tetragonal K4InCl5 (potassium indium chloride) in I4/m, #87 / GGA-PBEsol / calculated band gap: 3.11 eV
tetragonal Fe2CoPtNi2 intermetallic in P4mm, #99, (110) surface, t_film = 5.5 Å / HISS (remark: doubtful) / spin polarisation near the Fermi level: 2.04 %
cubic NbCo2Cu intermetallic in Fm-3m, #225, (110) surface, t_film = 6.1 Å / GGA-PBEsol / density of states within about 0.2 eV of the Fermi level: 0.933 states/eV per atom
trigonal Ba2SnTe3 (barium tin telluride) in P-3m1, #164, (11-20) surface, t_film = 9.5 Å / GGA-PBEsol / ionization energy: 4.02 eV
NiAs-type aluminum arsenide / r²SCAN+D3(BJ)-ATM / density of states within about 0.4 eV of the Fermi level: 0.176 states/eV per atom
monoclinic YBiO3 (yttrium bismuth oxide) in C2/c, #15, Pb_Bi, 1-in-8 replacement / GGA-PBEsol / substitution energy: 1.32 eV
orthorhombic Ti4NiAgAl6 intermetallic in Imm2, #44, neutral O_i, periodic cell with 24 atoms / r²SCAN / largest shift of a host atom: 0.306 Å
orthorhombic HfZr3N2 (hafnium zirconium nitride) in Amm2, #38, C_N (next to 1 Hf and 5 Zr), 1-in-8 replacement / r²SCAN / density of states within about 0.4 eV of the Fermi level: 0.456 states/eV per atom
tetragonal HfWO4 (hafnium tungsten oxide) in I4_1md, #109, (110) surface, t_film = 4.8 Å / WC / ionization energy: 4.32 eV
monoclinic Ti3WGeSi7 in P2, #3, neutral Ge_Si (site 7 of 7), 36-atom supercell, referenced to the pure elements / SevenNet-l3i5 (machine-learned potential) / formation energy: 0.39 eV
monoclinic TaW2S3Se3 in Cm, #8 / rVV10 / volume: 20.2 Å³ per atom
orthorhombic Cs2Sb (cesium antimonide) in Pnma, #62, (100) surface, t_film = 16.0 Å / HSE / calculated band gap: 0.32 eV
trigonal Sr3Ti2RuO9 (strontium titanium ruthenium oxide) in P-3m1, #164 / SCAN+rVV10 / density of states within about 0.4 eV of the Fermi level: 0.151 states/eV per atom / spin polarisation near the Fermi level: -98.63 % / largest spin moment on one atom: 1.415 μB
orthorhombic dicobalt carbide in Pnnm, #58 / r²SCAN (remark: doubtful: the cells may be in different spin or electronic states, so their differences needn't come from the stated change) / shear modulus (Hill average): 117.8 GPa / Young's modulus (Hill average): 309.9 GPa
CaSi3 in I4/mmm, Mg substituting for Ca (17-fold site), 1 in 16 / r²SCAN+rVV10 / density of states within about 0.4 eV of the Fermi level: 0.325 states/eV per atom
triclinic Ge7Si5C4 in P1, #1, P_C (site 1 of 4), 1-in-8 replacement / HISS / density of states within about 0.4 eV of the Fermi level: 0.104 states/eV per atom
(100)-oriented tetragonal Pb2SeTe surface in I4_1/amd, #141, t_film = 15.7 Å / SCAN (remark: doubtful: it includes the strain energy of another functional's geometry) / surface energy: 0.17 J/m²
(101)-oriented tetragonal Rb2TeAt6 surface in I4/m, #87, t_film = 13.5 Å / HSE / calculated smallest direct gap: 1.839 eV
(100)-oriented monoclinic silicon surface in P2_1/m, #11, H-terminated 14.2 Å slab / HSE / ionization energy: 5.34 eV
tetragonal TiPt intermetallic in P4/mmm, #123 / MS-PBEl (remark: doubtful: it includes the strain energy of another functional's geometry) / formation energy: -1.00 eV per atom
MgAg2GaF7 weberite, Br_F (next to 1 Ga), 1-in-28 replacement / AM05 (remark: doubtful: it includes the strain energy of another functional's geometry) / substitution energy: 1.74 eV
InAlS3 (indium aluminum sulfide), nanosheet / SCAN / electron affinity: 4.53 eV
Ba2MgBi2 in Cmc21, (110) surface, 14.4 Å film / r²SCAN / electron affinity: 2.00 eV
triclinic Pd3Cu7 intermetallic in P-1, #2, Zn_Pd (next to 12 Cu), 1-in-9 replacement / r²SCAN+rVV10 / density of states within about 0.4 eV of the Fermi level: 0.310 states/eV per atom